With r2SCAN+rVV10, we obtain for a polar o-phase (Pca21) HfO₂ (111) film with 5 layers of metal ions and vacuum on both sides (polar direction [001], 1×2 periodicity, OH⁻/H⁺ adsorbed on the positive/negative surface, 3 of each ion per 90 Å² cell) (remark: not checked against measurements) an average bond length of 2-fold coordinated O at the positive polar surface of 2.02 angstrom and an average q_Bader of O bound to 2 cations (P+ face) of -1.29 e.
Calculations on the reaction 2 Co(iPr-amd)2(g) + SiCl4(g) → Co2Si(s) + 4 CH3CH(CH3)NC(CH3)NC(CH3)CH3(g) + 4 HCl(g) (iPr-amd: N,N'-diisopropylacetamidinate) with rev-vdW-DF2 (remark: this method missed its lab check, putting depositions too far uphill) yield a reaction energy (electronic) of 2.66 eV, a free energy of reaction, ΔG_r, at 200 °C and a partial pressure of 1 bar for each gas of -2.10 eV, a free energy of reaction, ΔG_r, at 300 °C and a partial pressure of 1 bar for each gas of -2.96 eV and a free energy of reaction, ΔG_r, at 400 °C and a partial pressure of 1 bar for each gas of -3.82 eV.
With HSE06, we obtain for an osmium substitutional on aluminum (Os_Al) in AlN (charge 0, spin 1/2, about Cs symmetry, nucleus: N with 3 Al at 1.86 to 1.88 Å and 1 Os at 2.00 Å, 2.0 Å from the atom with the most spin) an atomic p spin population ρ_p (PAW sphere) of 0.015 electrons.
Calculations on a Ga atom (bonded to 3 C, and to O of the surface) of intact adsorbed GaEt3 on bare anatase TiO2(101) (coverage 0.86 per nm²) with r2SCAN on r2SCAN+rVV10 geometries yield a ground-state q_Bader(Ga) of 1.31 e, a QTAIM charge of Ga in the presence of the core hole, including the hole's charge of 1.58 e and a gain in QTAIM electron population of the adsorbate due to the core hole (exaggerates the charge transfer) of 0.18.